Crystal  System  Method  Remark  Result
reduced-density amorphous InGaZnO4 (ρ = 4.75 g cm⁻³)  Ga atom (bonded to 4 O; 3.96 Å from the defect) at interstitial H (charge -1; as a hydroxyl; nearest metals Ga at 2.3 Å, Zn at 2.4 Å, In at 2.6 Å, Zn at 2.9 Å and In at 3.0 Å)  HSE06 on r²SCAN geometries  such values missed their lab check; a learned potential made the glass; metals trap two of the electrons, and in HSE06 such forms are almost never as stable as charge +1  gallium-71 quadrupolar coupling C_Q 11.4 MHz
non-crystalline In–Ga–Zn oxide with [In]:[Ga]:[Zn] = 2:1:2  Ga atom (bonded to 4 O; 2.73 Å from the defect) at interstitial H (charge +1; as a hydroxyl; nearest metals In at 2.5 Å, Ga at 2.7 Å, In at 2.7 Å, In at 2.9 Å and Ga at 2.9 Å)  LAK on r²SCAN geometries  such values missed their lab check; a learned potential made the glass  gallium-71 quadrupolar coupling C_Q -18.0 MHz
a-Ga-Zn-O (cation ratio Ga:Zn = 5:1)  Ga atom (bonded to 4 O at 1.79 to 1.98 Å), defect-free, quenched sample 1  r²SCAN  such values missed their lab check; a learned potential made the glass  gallium-71 quadrupolar coupling C_Q 26.9 MHz; asymmetry parameter of the nuclear quadrupole interaction 0.28
amorphous Ga2O3  Ga atom (with a share of the trapped electrons; neighbours O at 1.95, 1.95, 2.04 and 2.05 Å; nearest metal Ga at 2.42 Å; 2.61 Å from the defect) at interstitial H (charge -1; as a hydroxyl; nearest metals Ga at 2.6 Å, Ga at 2.6 Å, Ga at 2.8 Å, Ga at 2.9 Å and Ga at 3.1 Å)  LAK on r²SCAN geometries  such values missed their lab check; a learned potential made the glass; metals trap two of the electrons, and in HSE06 such forms are almost never as stable as charge +1; includes a lasting rearrangement of the glass; the sign means little, as η is near 1  gallium-71 quadrupolar coupling C_Q -22.4 MHz; asymmetry parameter of the nuclear quadrupole interaction 0.95
non-crystalline In–Ga–Zn oxide with [In]:[Ga]:[Zn] = 3:1:2  Ga atom (bonded to 4 O; 3.74 Å from the defect) at an O vacancy (charge +2; the missing O was bonded to 1 In and 3 Zn; nearest metals Zn at 2.2 Å, In at 2.3 Å, Zn at 2.5 Å, Zn at 2.5 Å and Zn at 3.4 Å)  LAK on r²SCAN geometries  such values missed their lab check; a learned potential made the glass  gallium-71 quadrupolar coupling C_Q 16.5 MHz
non-crystalline In–Ga–Zn oxide with [In]:[Ga]:[Zn] = 2:2:1  Ga atom (bonded to 4 O at 1.85 to 1.87 Å), defect-free, quenched sample 6  HSE06 on r²SCAN geometries  such values missed their lab check; a learned potential made the glass  gallium-71 quadrupolar coupling C_Q 17.8 MHz
amorphous In-Ga-Zn oxide (In:Ga:Zn = 2:3:1)  Ga atom (with a share of the trapped electrons; neighbours O at 1.86, 1.91 and 1.92 Å; nearest metal Ga at 2.40 Å; 3.16 Å from the defect) at interstitial H (charge -1; as a hydroxyl; nearest metals Zn at 2.5 Å, Ga at 2.5 Å, Ga at 2.6 Å, Ga at 2.8 Å and Ga at 3.2 Å)  HSE06 on r²SCAN geometries  such values missed their lab check; a learned potential made the glass; metals trap two of the electrons, and in HSE06 such forms are almost never as stable as charge +1  gallium-71 quadrupolar coupling C_Q -27.6 MHz; asymmetry parameter of the nuclear quadrupole interaction 0.17
a-Ga-Zn-O (cation ratio Ga:Zn = 1:1)  Ga atom (bonded to 4 O; 3.28 Å from the defect) at an O vacancy (charge 0; the missing O was bonded to 2 Ga and 1 Zn; nearest metals Ga at 1.4 Å, Zn at 1.8 Å, Ga at 2.1 Å, Ga at 3.3 Å and Zn at 3.3 Å)  LAK on r²SCAN geometries  such values missed their lab check; a learned potential made the glass  gallium-71 quadrupolar coupling C_Q -16.2 MHz
non-crystalline In–Ga–Zn oxide with [In]:[Ga]:[Zn] = 1:2:1  Ga atom (bonded to 4 O; to 5 O without the defect; 2.50 Å from the defect) at an O vacancy holding one H (charge +1; as H on metal; the missing O was bonded to 1 In, 2 Ga and 1 Zn; nearest metals Ga at 1.8 Å, In at 2.0 Å, Ga at 2.5 Å, Zn at 2.6 Å and Ga at 3.7 Å)  HSE06 on r²SCAN geometries  such values missed their lab check; a learned potential made the glass  gallium-71 quadrupolar coupling C_Q -25.0 MHz
amorphous In-Ga-Zn oxide (In:Ga:Zn = 5:1:3)  Ga atom (bonded to 4 O at 1.80 to 1.90 Å), defect-free, quenched sample 1  r²SCAN with semicore states  such values missed their lab check; a learned potential made the glass; the sign means little, as η is near 1  gallium-71 quadrupolar coupling C_Q 19.8 MHz
non-crystalline In–Ga–Zn oxide with [In]:[Ga]:[Zn] = 1:3:2  Ga atom (bonded to 4 O at 1.83 to 1.91 Å), defect-free, quenched sample 1  LAK on r²SCAN geometries  such values missed their lab check; a learned potential made the glass  gallium-71 quadrupolar coupling C_Q -15.4 MHz
a-In-Ga-O (cation ratio In:Ga = 1:2)  Ga atom (bonded to 4 O; 3.17 Å from the defect) at an O vacancy holding one H (charge +1; as H on metal; the missing O was bonded to 1 In and 3 Ga; nearest metals Ga at 2.1 Å, Ga at 2.1 Å, In at 2.2 Å, Ga at 2.4 Å and Ga at 3.2 Å)  HSE06 on r²SCAN geometries  such values missed their lab check; a learned potential made the glass  gallium-71 quadrupolar coupling C_Q 17.3 MHz
a-Ga-Zn-O (cation ratio Ga:Zn = 1:2)  Ga atom (with a share of the trapped electrons; neighbours O at 1.88, 1.90 and 1.97 Å; nearest metal Zn at 2.39 Å; 3.44 Å from the defect) at an O vacancy holding one H (charge -1; as H on metal; the missing O was bonded to 2 Ga and 2 Zn; nearest metals Ga at 1.8 Å, Zn at 2.6 Å, Zn at 2.8 Å, Zn at 3.3 Å and Zn at 3.4 Å)  r²SCAN  such values missed their lab check; a learned potential made the glass; metals trap two of the electrons, and in HSE06 such forms are almost never as stable as charge +1; includes a lasting rearrangement of the glass  gallium-71 quadrupolar coupling C_Q -24.2 MHz; asymmetry parameter of the nuclear quadrupole interaction 0.63
non-crystalline In–Ga–Zn oxide with [In]:[Ga]:[Zn] = 4:2:3  Ga atom (bonded to 5 O; 3.75 Å from the defect) at an O vacancy holding one H (charge -1; as H on metal; the missing O was bonded to 3 In and 1 Zn; nearest metals In at 1.9 Å, In at 2.2 Å, In at 2.2 Å, In at 2.4 Å and Zn at 2.9 Å)  HSE06 on r²SCAN geometries  such values missed their lab check; a learned potential made the glass; it may ionize in a larger cell; metals trap two of the electrons, and in HSE06 such forms are almost never as stable as charge +1  gallium-71 quadrupolar coupling C_Q 22.7 MHz
non-crystalline In–Ga–Zn oxide with [In]:[Ga]:[Zn] = 10:1:1  Ga atom (bonded to 4 O; 2.74 Å from the defect) at interstitial H (charge +1; as a hydroxyl; nearest metals In at 2.5 Å, In at 2.7 Å, Ga at 2.7 Å, In at 2.8 Å and In at 2.9 Å)  r²SCAN  such values missed their lab check; a learned potential made the glass; includes a lasting rearrangement of the glass  gallium-71 quadrupolar coupling C_Q -15.1 MHz; asymmetry parameter of the nuclear quadrupole interaction 0.84
non-crystalline In–Ga–Zn oxide with [In]:[Ga]:[Zn] = 2:1:3  Ga atom (bonded to 4 O; to 5 O without the defect; 2.43 Å from the defect) at an O vacancy (charge 0; the missing O was bonded to 1 In, 2 Ga and 1 Zn; nearest metals Ga at 1.5 Å, In at 1.9 Å, Zn at 2.0 Å, Ga at 2.4 Å and In at 3.2 Å)  r²SCAN  such values missed their lab check; a learned potential made the glass  gallium-71 quadrupolar coupling C_Q -25.8 MHz; asymmetry parameter of the nuclear quadrupole interaction 0.32
a-Ga-Zn-O (cation ratio Ga:Zn = 2:1)  Ga atom (bonded to 4 O at 1.81 to 1.93 Å), defect-free, quenched sample 2  LAK on r²SCAN geometries  such values missed their lab check; a learned potential made the glass  gallium-71 quadrupolar coupling C_Q 22.3 MHz
amorphous In-Ga-Zn oxide (In:Ga:Zn = 5:1:6)  Ga atom (neighbours O at 1.81, 1.82 and 1.84 Å; H at 1.67 Å; nearest metal In at 3.12 Å; 1.66 Å from the defect) at an O vacancy holding two H (charge +2; as one H on metal and a hydroxyl; the missing O was bonded to 2 In and 1 Ga; nearest metals Ga at 1.7 Å, In at 2.1 Å, Zn at 3.2 Å, In at 3.3 Å and Zn at 3.4 Å)  HSE06 on r²SCAN geometries  such values missed their lab check; a learned potential made the glass  gallium-71 quadrupolar coupling C_Q 17.7 MHz; asymmetry parameter of the nuclear quadrupole interaction 0.64
amorphous In-Ga oxide (In:Ga = 1:5)  Ga atom (bonded to 4 O; 2.43 Å from the defect) at an O vacancy holding two H (charge +2; as one H on metal and a hydroxyl; the missing O was bonded to 1 In and 3 Ga; nearest metals Ga at 1.9 Å, Ga at 2.2 Å, Ga at 2.3 Å, In at 2.5 Å and Ga at 3.6 Å)  r²SCAN  such values missed their lab check; a learned potential made the glass  gallium-71 quadrupolar coupling C_Q -20.4 MHz; asymmetry parameter of the nuclear quadrupole interaction 0.78
non-crystalline In–Ga–Zn oxide with [In]:[Ga]:[Zn] = 1:1:2  Ga atom (bonded to 4 O; 3.99 Å from the defect) at interstitial H (charge -1; as H on metal; nearest metals Zn at 1.6 Å, Zn at 1.9 Å, Zn at 2.6 Å, Ga at 2.8 Å and Zn at 3.2 Å)  HSE06 on r²SCAN geometries  such values missed their lab check; a learned potential made the glass; usually not the lowest form at this charge; the sign means little, as η is near 1  gallium-71 quadrupolar coupling C_Q 11.2 MHz
non-crystalline In–Ga–Zn oxide with [In]:[Ga]:[Zn] = 2:1:1  Ga atom (bonded to 5 O; 3.74 Å from the defect) at an O vacancy holding one H (charge -1; as H on metal; the missing O was bonded to 2 Ga and 1 Zn; nearest metals Ga at 1.7 Å, Ga at 1.9 Å, Zn at 2.4 Å, Ga at 2.6 Å and Ga at 3.7 Å)  HSE06 on r²SCAN geometries  such values missed their lab check; a learned potential made the glass; the structure isn't a minimum in HSE06; metals trap two of the electrons, and in HSE06 such forms are almost never as stable as charge +1  gallium-71 quadrupolar coupling C_Q 6.5 MHz
amorphous In-Ga oxide (In:Ga = 1:1)  Ga atom (bonded to 5 O at 1.89 to 2.12 Å), defect-free, quenched sample 2  HSE06 on r²SCAN geometries  such values missed their lab check; a learned potential made the glass  gallium-71 quadrupolar coupling C_Q -15.2 MHz
a-In-Ga-O (cation ratio In:Ga = 3:1)  Ga atom (bonded to 4 O; 3.99 Å from the defect) at an O vacancy holding one H (charge +1; as H on metal; the missing O was bonded to 3 In and 1 Ga; nearest metals Ga at 1.7 Å, In at 2.2 Å, In at 2.5 Å, Ga at 3.3 Å and In at 3.4 Å)  LAK on r²SCAN geometries  such values missed their lab check; a learned potential made the glass  gallium-71 quadrupolar coupling C_Q 26.1 MHz